CoTi6N3 (P2_1/m) by r²SCAN => Bader partial charge averaged over Co sites -1.77 e, Bader partial charge averaged over Ti sites 1.25 e, Bader partial charge averaged over N sites -1.91 e
rock-salt ScP (Fm-3m) by r²SCAN => Bader partial charge averaged over Sc sites 1.71 e, Bader partial charge averaged over P sites -1.71 e
C16H18Au2Cl2S2 (P21/c) by r2SCAN+rVV10 => Bader partial charge averaged over Au sites 0.21 e, Bader partial charge averaged over C sites -0.05 e, Bader partial charge averaged over H sites 0.06 e, Bader partial charge averaged over S sites 0.14 e, Bader partial charge averaged over Cl sites -0.53 e
RbYSe4 (P4/nbm) by r2SCAN+rVV10 => Bader partial charge averaged over Rb sites 0.81 e, Bader partial charge averaged over Y sites 1.93 e, Bader partial charge averaged over Se sites -0.68 e
Ca2Pd2Ge3 (Cmcm) by r²SCAN => Bader partial charge averaged over Ca sites 1.39 e, Bader partial charge averaged over Pd sites -0.61 e, Bader partial charge averaged over Ge sites -0.52 e
Y3Ga3AlGe2 (P-62m) by r²SCAN => Bader partial charge averaged over Y sites 1.54 e, Bader partial charge averaged over Ga sites -0.69 e, Bader partial charge averaged over Al sites 0.43 e, Bader partial charge averaged over Ge sites -1.50 e
LaCr3Ti4O12 (Im-3) by r2SCAN+U => Bader partial charge averaged over La sites 2.12 e, Bader partial charge averaged over Cr sites 1.49 e, Bader partial charge averaged over Ti sites 2.31 e, Bader partial charge averaged over O sites -1.32 e
Nb4FeSi (I422) by r²SCAN => Bader partial charge averaged over Nb sites 0.59 e, Bader partial charge averaged over Fe sites -0.95 e, Bader partial charge averaged over Si sites -1.41 e
Ag2Au3Zn3 (Immm) by r²SCAN => Bader partial charge averaged over Ag sites 0.01 e, Bader partial charge averaged over Au sites -0.57 e, Bader partial charge averaged over Zn sites 0.56 e
K2PtRh2Se6 (C2/m) by r2SCAN+rVV10 => Bader partial charge averaged over K sites 0.80 e, Bader partial charge averaged over Pt sites 0.20 e, Bader partial charge averaged over Rh sites 0.36 e, Bader partial charge averaged over Se sites -0.42 e
stannite Cu2CdSiTe4 by r2SCAN+rVV10 => Bader partial charge averaged over Cu sites 0.21 e, Bader partial charge averaged over Cd sites 0.58 e, Bader partial charge averaged over Si sites 0.80 e, Bader partial charge averaged over Te sites -0.45 e
C19H12F4I2O2S (P-1) by r2SCAN+rVV10 => Bader partial charge averaged over C sites 0.13 e, Bader partial charge averaged over H sites 0.07 e, Bader partial charge averaged over O sites -1.25 e, Bader partial charge averaged over S sites 1.33 e, Bader partial charge averaged over I sites 0.29 e, Bader partial charge averaged over F sites -0.68 e